formula; symmetry; theory; wire-grid extinction ratio at 248 nm [dB]; wire-grid transmittance at 248 nm [%]
cubic Al4Li16SiTe12; I23; Meep, on r2SCAN with the gap of HSE06; 44.1; 39